DFT results

(11-20) CdZn2Te3 surface in #156, thickness t = 4.3 Å
functional: PBE0@PBE
VBM depth below vacuum: 6.20 eV

B2 ruthenium aluminide in #221, Ni_Ru defect, 1-in-16 replacement
functional: PBEsol
a-axis lattice constant: 2.969 Å
⟨dNN⟩ (dopant site, 8-fold coordination): 2.573 Å
lattice volume change on a per-atom basis: -0.602 %

Cd2SnGeO6 in #146, Cu_i[0] defect, 40-atom simulation cell, with respect to the elemental phases
functional: PBE
formation energy E_f: 2.18 eV

BAs (boron arsenide) in #42, 2D form, 1-layer slab
functional: r²SCAN
VBM depth below vacuum: 5.16 eV

InCl (indium(I) chloride), 2D form
functional: vdW-DF-cx
theoretical VBM–CBM gap: 2.81 eV

Ge3Si5 in Pmm2, Sb substituting for Ge (site 1 of 3), 1 in 12
functional: PBEsol
remark: doubtful
energy of substitution: 0.83 eV

Y2Lu2S3O3 in #5
functional: r²SCAN
volume: 19.9 Å³/atom

SnCSi6 in #160, Va_Si[0] defect (next to 3 Si and 1 Sn), calculated in a cell of 32 atoms
functional: PBE
electronic DOS in a window of about ±0.4 eV centered on the Fermi energy: 0.240 states/eV per atom

(100) CeCo2Si2 surface in #139, thickness t = 5.8 Å
functional: r²SCAN
surface energy: 2.12 J/m2

HfSe2, Ti substituting for Hf in a sheet, 1 in 12
functional: PBEsol
CBM depth below vacuum: 5.15 eV

Ge7Si in P3m1, neutral Si vacancy, 32-atom cell
functional: PBE
theoretical energy separation between the highest filled and lowest empty states: 0.000 eV

(100) Sr2HfTiO6 surface in #87, thickness t = 8.4 Å
functional: PBEsol
VBM depth below vacuum: 6.16 eV

(111) L12 Fe3Ni surface, thickness t = 6.0 Å
functional: PBE
remark: doubtful: it includes the strain energy of another functional's geometry
surface energy: 2.10 J/m2

C (carbon) in #166, 2D form, 5-layer stack
functional: rev-vdW-DF2
remark: doubtful: the gap is so narrow that the bands may be crossed or inverted
theoretical smallest direct gap: 0.022 eV
expt.: bulk C (diamond, Fd-3m): smallest direct gap 7.5 eV (approximate)

Cu3Au-type HfRh3, Ta_Hf defect, 1-in-8 replacement
functional: r2SCAN+SOC
electronic DOS in a window of about ±0.4 eV centered on the Fermi energy: 0.815 states/eV per atom

Ni2InSb in Pmn21, (100) surface, 5.7 Å film
functional: AM05
electron work function: 4.32 eV